{"compound": "TaNbO5", "space_group": "Pmm2", "method": "HSE06 hybrid DFT", "calculated Eg (direct) [eV]": 3.976}
{"compound": "CdZn7S8", "space_group": "P3m1", "system": "+1.8% shear strain between [0001] and [1-100]", "method": "HSE06@PBE", "calculated Eg (direct) [eV]": 2.567}